DFT results

Sc2VInN [P4/mmm] was studied in PBEsol+DMFT, where its maximum PM-phase persistent d-shell moment equals 1.427 μ_B and its maximum equal-time d-shell moment equals 2.268 μ_B.